{"formula": "H-terminated (111) face of diamond, one H on every top C atom", "case": "ordered monolayer of the alkene C8H8 (C-H* + R-CH=CH2 → C-CH2CH2R*, R = phenyl), 5.21 molecules per nm², 2 per cell", "xc": "rev-vdW-DF2", "average number of bonds to the surface [per molecule]": 1, "mean bond length from the molecule's C to the surface's C [Å]": 1.59}
{"formula": "SiHCl₃(ads) → SiCl₃(ads) + H(ads) on TiSi₂(111) (C54 phase, Si termination, I precoverage 5.9 nm⁻²)", "case": "1.36 nm² cell", "xc": "optB88-vdW//rev-vdW-DF2", "remark": "the same calculation in rev-vdW-DF2 missed its lab check on clean surfaces' barriers; the layer has a lower arrangement that the search missed; the barrier may be too high, as the path starts above the reactants' lowest state; the surface itself rearranges; the layer rearranges into a higher form than its reference, and a lower one may exist", "E_a from the adsorbed reactant [eV]": 1.61, "apparent activation energy relative to the gas-phase reactant [eV]": 1.09}
{"formula": "bulk BP (F-43m) in which Be substitutes for 3.12% of the B (N_Be = 1.3×10²¹ cm⁻³)", "case": "periodic array of neutral dopants, at the undoped r2SCAN lattice, no spin-orbit coupling", "xc": "HSE06 on r2SCAN geometries", "remark": "not checked against measurements", "doped-to-undoped band velocity ratio at the Fermi surface, corrected for supercell band folding": 0.99, "spectral weight of the unfolded band at the Fermi surface [%]": 90, "Be contribution to the band at the Fermi level [%]": 3.6, "projection of the pristine host band onto the atom the dopant replaces, at the Fermi surface [%]": 1.4}
{"formula": "F-terminated Si(100)-(2×1) (one F per dimer atom)", "case": "etch step (*Si)SnF3 → *SiF + SnF2(g) (SnF2 leaving; once the site has reacted with 2 F2; Sn in place of the reacting Si atom), 1.18 nm² cell", "xc": "HSE06-D3(BJ)//r2SCAN+rVV10", "remark": "its k-points omit Γ, so the gap may be too wide; may include the relief of strain in an etched pit", "theoretical band gap E_g of the thin slab after reaction (surface states included, any gas-phase product removed) [eV]": 2.03, "highest occupied energy level of the slab relative to vacuum after the reaction step and removal of any gaseous product [eV]": -7.21, "position of the slab's lowest empty electronic level after the step and loss of any gaseous product (vacuum level set to zero) [eV]": -5.18}
{"formula": "Ru(acac)2(CO)₂* → Ru(CH₃C(O)CHC(CH₂)O)(acac)(CO)₂* + H* on Ru(10-15) with 5.9 CO nm⁻² preadsorbed", "case": "1.69 nm² cell, acac: acetylacetonate", "xc": "harmonic transition-state theory on optB88-vdW//rev-vdW-DF2", "remark": "the same calculation in rev-vdW-DF2 missed its lab check on clean surfaces' barriers; any barrier to entering the layer is left out; may be too fast, as any rise to the separated fragments isn't counted", "log10 of the reactive sticking coefficient at 300 °C, neglecting site blocking by the layer": 0.0}
{"formula": "H interstitial close to the Ge(001)/GeO₂ interface", "case": "7.7 Å into the Ge from interface 2, bonded to 2 Ge at charge +1, bonded to 1 Ge at charge -1", "xc": "DFT (r2SCAN)", "remark": "one site in one model; its depth differs with its charge; the same calculation in HSE06 missed its lab check", "effective correlation energy U for defect charge q = 0 [eV]": -0.12}
{"formula": "CH₂CNCH* fragmentation step giving CH₂CN* + CH* on a CoSi₂(110) slab with an Co/Si mixed termination", "xc": "rev-vdW-DF2", "remark": "not checked against measurements", "ΔE_rxn (species adsorbed separately) [eV]": -0.04}
{"formula": "the aqueous oxidation of the Si-Si bond of Si(OH)2-Si on an edge of a ten-atom cage cut from silicon and capped with H, as on a (100) face (a cluster model of silicon) by H2O2 with F⁻", "case": "3 further explicit waters, etchant at 1 mol/L, its parts already together, an alternative to the lowest path found, multistep oxidation", "xc": "LC-ωPBE-D3(BJ)/SMD//B3LYP-D4", "remark": "this method missed its lab check", "free energy of activation ΔG_act (25 °C, max. rise from reactants or any prior minimum) [kJ mol⁻¹]": 91.8}